Computed values

| crystal | space group | functional | calculated band gap [eV] |
|---|---|---|---|
| W2ScCsO8 | P-3m1, no. 164 | HSE06 | 5.79 |
| Ti2ScCsO6 | Imm2, no. 44 | HSE06 | 4.47 |
| LiBC2 | Cmcm, no. 63 | HSE06 | 0.35 |
| Tl2TeO3 | P21/c | DD-RSH-CAM with spin-orbit coupling | 3.42 |
| LiGeBr3 | Pnma | DD-RSH-CAM with spin-orbit coupling | 4.76 |
| Rb2Ga12Se13 | Amm2 | r2SCAN+rVV10 | 0.35 |
| Rb3UTaO7 | Cmcm | HSE06 | 3.71 |
| CuCsSe4 | P212121, no. 19 | HSE06 | 1.89 |
| BaGe2F | P4/nmm, no. 129 | PBEsol | 0.00 |
| LiScMg2Sn2 | P-4m2 | HSE06 | 0.69 |
| Tl2ZnSe2 | P-4m2 | r2SCAN+rVV10 | 0.18 |
| CuLi4Cl5 | C2/c, no. 15 | HSE06 | 3.46 |
| La2NiAuSn2 | P3m1 | r²SCAN | 0.00 |
| NeP2 | P63/mmc, no. 194 | HSE06 | 2.62 |
| PtHfSe2S2 | R-3m | HSE06 | 1.12 |
| Sb2IBrF4 | Pm, no. 6 | HSE06 | 4.01 |